Computed values

The reaction Ru(C6H6)(chd) → Ru(chd)* + C6H6* (Ru(C6H6)(chd) = (benzene)(1,3-cyclohexadiene)ruthenium) on clean (0001) surface of cobalt (in-plane cell area 0.84 nm²) was studied in RPBE//r²SCAN+rVV10 (remark: r2SCAN+rVV10 missed its lab check on barriers; a higher saddle may lie on the way; crowded by its periodic images; the saddle may be that of another motion), where its transition-state energy relative to the separated reactants equals 1.14 eV.
An O atom (bonded to 2 In and 2 Zn at 1.95 to 2.18 Å) in low-density a-InGaZnO4 model with ρ = 5.24 g·cm⁻³ (no defects, quench #6) was studied in HSE06 on r²SCAN geometries (remark: such values missed their lab check; a learned potential made the glass), where its ¹⁷O NMR quadrupolar coupling parameter C_Q equals 3.00 MHz.